We ran revTPSS on NiCl₂ (space group P4₂nm, tetragonal) and found that its largest single-site spin moment (m_max) is 1.355 Bohr magnetons. As measured, NiCl2 (CdCl2 type, R-3m) has an ordered moment of 2.11 μB (for Ni).
We ran PBE+U on LiAg₂CrO₃ (space group P4₂/mnm, tetragonal) and found that its largest single-site spin moment (m_max) is 2.920 Bohr magnetons.
We ran GGA-PBEsol on LiNbO3-type MnSnO₃ (+1% (0001) biaxial strain) (remark: doubtful: differences from other cells or methods may come from unequal k-meshes, smearings or other settings) and found that its largest single-site spin moment (m_max) is 3.914 Bohr magnetons.
We ran PBE+U on KNiTlF6 (space group Imma) and found that its largest single-site spin moment (m_max) is 1.830 Bohr magnetons.
We ran GGA-PBE on BaFe₉As₂P₃ (space group P6₃/mmc, hexagonal) and found that its largest single-site spin moment (m_max) is 1.650 Bohr magnetons.
When BiFe₂SbO₆ (space group Cm, monoclinic) is calculated with SCAN, the largest single-site spin moment (m_max) is 4.087 Bohr magnetons.
When Cu₂MnF₄ (space group P4₁22, tetragonal) is calculated with PBE+U, the largest single-site spin moment (m_max) is 4.660 Bohr magnetons.
We ran GGA-PBEsol on HfWTi₂O₈ (space group Imm2, orthorhombic) (-2.4% [010] uniaxial strain, lateral dimensions fixed) and found that its largest single-site spin moment (m_max) is 0.423 Bohr magnetons, its ΔE vs. the undeformed cell is 9.787 meV atom⁻¹ and its uniaxial tensile stress (negative in compression) is -11.45 GPa.